- reaction Ru(C6H6)* + O* → Ru(cyclo[CCHCHCHCHCH])* + OH* on Ru(10-11): RPBE//rev-vdW-DF2 (remark: this method puts whole depositions too far uphill) energy change of the surface reaction, each species adsorbed on its own 0.23 eV
- conversion of Mo(NH)I2* and H* to Mo(NH)I* and HI* on the mixed Mo–N termination of β-Mo2N(001): rev-vdW-DF2 (remark: this method puts whole depositions too far uphill; the program warned about an electronic state) energy change of the surface reaction, each species adsorbed on its own 1.77 eV